Calculated properties

## MnPt2Co (I4/mmm, tetragonal)
DFT-r2SCAN results
remark: not the ground state
net magnetic moment μ: 1.57 μ_B/atom

## CSe2 (Pbcn), at 3 GPa
HSE06+D3 results
average volume per atom: 24.3 Å³/atom

## Mn3Fe2Pd (P3m1)
DFT-r2SCAN results
remark: not the ground state
net magnetic moment μ: 2.94 μ_B/atom

## KBaSb (F-43m, cubic)
DFT-HSE06 results
average volume per atom: 46.7 Å³/atom

## NaYCo4O8 (F-43m, cubic)
DFT-r2SCAN results
calculated bandgap energy: 1.69 eV

## Sn3SSe5 (Cm, monoclinic)
r2SCAN+rVV10 results
remark: doubtful
me*: 0.34 m_0

## Cu2AuIn4 (C2/m, monoclinic)
SevenNet-l3i5 (machine-learned potential) results
lowest ω_opt(Γ) (< 0 if imaginary): 43.35 1/cm

## TiMnCrO6 (P312, trigonal), [0001]–[1-100] shear strain: +1.2%
DFT-r2SCAN results
remark: not the ground state; doubtful: the cells may differ in a second way, such as a distortion that only some of them made, so their differences needn't come from the stated change
ΔE vs. the undeformed cell: -3.193 meV atom⁻¹
shear component of the stress tensor: 0.260 GPa